First-principles data

formula	space group	case	method	remark	result
Co3Ni2Ag	P-6m2	-	r2SCAN	-	calculated energy band gap 0.00 eV
Al$_3$B$_5$N$_5$P$_3$	Cm	neutral B vacancy defect (site 1 of 5), periodic cell with 32 atoms	rVV10	-	calculated gap between the highest occupied and lowest unoccupied levels 0.000 eV
AlAuNiZr	P$\bar{3}$m1	-	WC	-	DOS within ~0.2 eV of E$_F$ 0.495 states/eV per atom
Mn4Co3Ni	I4/mmm	-	HSE12	-	net spin moment 2.51 Bohr magnetons per atom
Pt$_6$MoCr	P$\bar{6}$m2	-	r2SCAN	doubtful: two programs disagree under PBEsol	net spin moment 0.41 Bohr magnetons per atom
Zr2Se3Te	-	sheet	rMGGAC	-	VBM depth below vacuum 5.83 eV
MgZnSe2	P3m1	neutral Zn vacancy (site 2 of 3), 36-atom cell	PBEsol+D3(BJ)	doubtful: the moment doesn't fit the electron count, so bands are partly filled on this k-mesh	net μ$_{spin}$ per cell 1.747 μ_B; highest spin magnetic moment among all atomic sites 0.417 μ_B
Ga$_3$TlS$_4$	I422	-	LDA	-	ΔH$_f$ -0.60 eV per atom
AlAsO$_4$	Cmmm	N dopant on an O site (next to 2 Al and 1 As), sublattice concentration 1/32	PBEsol	-	calculated largest energy gap near the Fermi level 0.789 eV; calculated gap between the highest occupied and lowest unoccupied levels 0.789 eV
BiSn$_5$Sb$_4$	Fmmm	As dopant on a Sn site (next to 1 Bi and 5 Sb), sublattice concentration 1/15	r2SCAN	-	substitution energy 0.12 eV
OsRu$_2$P$_{12}$	P1	-	PBEsol	doubtful	harmonic average of the effective mass of holes over crystal directions 0.545 m_e
Ir$_2$UGe$_2$	P4/nmm	-	r2SCAN	not the ground state	net spin moment 0.51 Bohr magnetons per atom
AuAsS$_4$	P$\bar{1}$	Sb dopant on a S site (site 1 of 4), sublattice concentration 1/24	rev-vdW-DF2	-	calculated largest energy gap near the Fermi level 0.613 eV; calculated gap between the highest occupied and lowest unoccupied levels 0.000 eV
SnHgSe	Cmme	neutral antisite Se on the Sn sublattice, 24-atom host supercell, chemical potentials taken from the elemental phases	TM	doubtful: it includes the strain energy of another functional's geometry	formation enthalpy 1.72 eV
Mg4Au5Al	P4/mmm	neutral Al vacancy, 40-atom cell, from the pure elements	PBEsol	doubtful	formation enthalpy 0.77 eV
orthorhombic Cu$_2$GeSe$_3$	-	P dopant on a Se site (next to 3 Cu and 1 Ge), sublattice concentration 1/15	PBEsol	doubtful: it relaxed to a cell whose proportions differ from the given one's by over 8%	substitution energy 0.52 eV